Simulation summary

Na3YF6 (trisodium yttrium hexafluoride) [Fm-3m] | HSE | theoretical min. direct gap: 7.34 eV
In4GeSiS4 [P3m1] | HSE | theoretical min. direct gap: 1.73 eV | calculated density: 4.09 g/cm³ | energy above the convex hull of competing phases: 19 meV atom⁻¹